a free-standing (-111) film of 5 cation layers cut from monoclinic (P21/c) HfO2, with 2 × (O replaced by 2 F) on each face per 44 Å² cell by r2SCAN+rVV10 (remark: not checked against measurements) -> surface stress f along the 6.69 Å cell axis (f > 0 for tension) 1.54 N/m, surface stress component perpendicular to the 6.69 Å axis (positive in tension) 0.29 N/m, absolute shear surface stress along the 6.69 Å lattice vector 1.54 N/m